Computed values

- CaIrCuSi2 (space group I-4m2): r2SCAN nearest neighbours (Cu–Si) 2.39 Å, nearest neighbours (Ir–Si) 2.39 Å, nearest neighbours (Ca–Si) 3.12 Å